formula  space group  method  spectral bandwidth of optical hyperbolicity [eV]  C*<sub>ab</sub>  CIE L*  redness (a*)  b*  smallest principal value of ħω_p [eV]
Zr<sub>3</sub>TaN<sub>2</sub>  R-3m  r2SCAN  0.00  7  79  -4  6  3.86
Y<sub>4</sub>BSe<sub>3</sub>  Cmmm  r2SCAN  0.00  11  57  10  5  3.24
Y<sub>4</sub>AuGa<sub>12</sub>  Im-3m  r2SCAN  0.00  1  85.6  -1  0.0  4.08
Sc<sub>2</sub>TiCo<sub>5</sub>B<sub>2</sub>  P4/mbm  r2SCAN+rVV10  0.00  1  76  1  -1  1.07
Ga8Te  I4/mmm  r2SCAN  0.00  1  95.9  0.00  1  7.82
Hf<sub>2</sub>NbMn<sub>3</sub>  Amm2  r2SCAN  0.00  4  81  0.00  4  1.05
Hf2Ti2C3  C2/m  r2SCAN+rVV10  0.00  0.0  71  0.00  0.0  2.32
Co2CuGe2  Pmma  r2SCAN  0.00  2  71.3  2  2  3.08